{"formula": "Co1 Ni1 Ti2", "sg": "P4/mmm, No. 123", "xc": "r2SCAN", "reflectance (450 nm) [%]": 52, "reflectance (550 nm) [%]": 44, "reflectance (633 nm) [%]": 39, "reflectance (650 nm) [%]": 39}
{"formula": "Co1 P1 Sr1 Zn1", "sg": "P4/nmm, No. 129", "xc": "r2SCAN+rVV10", "absorption of a small sphere in water (400 to 700 nm) [μm²/μm³]": 26, "absorption of a small sphere in water (700 to 1350 nm) [μm²/μm³]": 6.1}
{"formula": "Al1 Ir1 Ni1 Ta1", "sg": "F-43m, No. 216", "xc": "r2SCAN", "interband ε2 (3 eV)": 13, "interband ε2 (5 eV)": 12}
{"formula": "Mg1 Pd2 Sr2 Zn1", "sg": "Ibam, No. 72", "xc": "r2SCAN", "states at the Fermi level per eV per atom of its element (Sr 4d)": 0.36, "states at the Fermi level per eV per atom of its element (Pd 4d)": 0.084, "states at the Fermi level per eV per atom of its element (Zn 3d)": 0.003}